At the DFT-r2SCAN level, PbS3Zr (space group Pnma) shows a bulk elastic modulus of 32 GPa.
At the DFT-r2SCAN level, wurtzite-derived orthorhombic zinc tin nitride (space group Pna21) shows an average atomic basin volume of zinc from Bader analysis of 11.1 Å^3, an average atomic basin volume of tin from Bader analysis of 13.9 Å^3 and an average atomic basin volume of nitrogen from Bader analysis of 14.5 Å^3.
According to r2SCAN+rVV10, InLa2NSr (space group P4/mmm) has a DOS at the Fermi level of 0.47 per eV per atom.
According to DFT-r2SCAN, Ag3Ca2La (space group Cmmm) has an average atomic basin volume of calcium from Bader analysis of 15.2 Å^3, an average atomic basin volume of lanthanum from Bader analysis of 24.7 Å^3 and an average atomic basin volume of silver from Bader analysis of 33.4 Å^3.
At the DFT-r2SCAN level, In2Ni3S2 shandite shows a bulk elastic modulus of 87 GPa.
According to DFT-r2SCAN, BiO7Sr4 (space group P21) has an average atomic basin volume of strontium from Bader analysis of 17.3 Å^3, an average atomic basin volume of bismuth from Bader analysis of 12.3 Å^3 and an average atomic basin volume of oxygen from Bader analysis of 16.1 Å^3.
At the DFT-r2SCAN level, CuGa4Pd3Y2 (space group P-4m2) shows a DOS at the Fermi level of 0.59 per eV per atom.
At the DFT-r2SCAN level, C3HfTi2 (space group Immm) shows a minimum titanium–carbon bond distance d_min of 2.17 Å and a minimum hafnium–carbon bond distance d_min of 2.23 Å.